Simulation summary

| Crystal | Symmetry | System | observed | Functional | Remark | Result |
|---|---|---|---|---|---|---|
| CoCu | P-6m2, #187 | - | - | SevenNet-l3i5 (machine-learned potential) | - | lowest Γ-point phonon frequency excluding acoustic modes (imaginary reported as negative) 125.4 1/cm |
| HgCdSTe | P3m1, #156 | - | - | Stillinger-Weber (force field) | - | stiffness matrix element C44 19.69 GPa; Poisson's ratio (Voigt–Reuss–Hill average) 0.322; speed of sound (longitudinal, polycrystalline) 3.416 km/s; speed of sound (shear waves, polycrystal) 1.751 km/s; ΘD (elastic) 189.8 K |
| YSeH | P-6m2 | +2.4% uniaxial strain along [11-20], other dimensions held | - | PET-OMAD-S+D3(BJ) (machine-learned potential) | - | total energy per atom referenced to zero strain 4.990 meV/atom; axial stress under uniaxial loading (tensile positive) 4.107 GPa |
| PbSnI6 | R3, #146 | - | - | PET-OMat-S+D3(BJ) (machine-learned potential) | - | polycrystalline shear modulus in the Voigt-Reuss-Hill approximation 5.97 GPa; E_VRH 15.37 GPa; stiffness matrix element C11 21.77 GPa; stiffness matrix element C12 8.13 GPa; stiffness matrix element C13 7.39 GPa; stiffness matrix element C33 19.15 GPa |
| Cu2AlGaO4 | P-3m1, #164 | - | - | PBE | - | cell length a 2.948 angstrom; unit-cell parameter c 11.49 angstrom; crystal density 5.523 g/cm3; mean NN distance 1.900 angstrom; shortest bond length from Al to its first coordination sphere 1.951 angstrom; d_max from Al to its first coordination shell 1.951 angstrom |
| SnSiGe2 | P3m1 | at 6 GPa | - | LDA | - | calculated band-gap energy 0.00 eV |
| Fe2Si3 | P-4c2, #116 | +0.75% uniaxial strain along [100] | - | PET-OMAD-S (machine-learned potential) | doubtful | atomic volume 11.7 Å^3/atom |
| 1T-HfS2 | - | +1% uniaxial strain along [11-20] | unstrained HfS2 (P-3m1): band gap 2.0 eV (indirect) | HSE06@PBE | - | calculated band-gap energy 1.75 eV |
| MoWN2 | P4/mmm, #123 | - | - | PET-OMat-S (machine-learned potential) | - | lowest Γ-point phonon frequency excluding acoustic modes (imaginary reported as negative) -400.1 1/cm |
| Fe2LuSi2 | I4/mmm, #139 | - | - | PBEsol | - | atomic volume 14.0 Å^3/atom |
| Ir2PtCoSi4 | Pm, #6 | - | - | PBEsol | - | cell length a 5.375 angstrom; length of lattice vector b 3.350 angstrom; unit-cell parameter c 6.083 angstrom; crystal density 11.38 g/cm3; mean NN distance 2.355 angstrom; β (conventional cell) 90.08 ° |
| Hg3ZnS2Se2 | P3m1, #156 | - | - | PBEsol | - | formation energy per atom -0.28 eV/atom |